According to r2SCAN, V₂CoPt₆ (Fmmm) has a density of states at the Fermi energy including spin-orbit interaction of 0.68 per eV per atom and a cohesive energy per atom with spin-orbit coupling (SOC) of 5.43 eV per atom.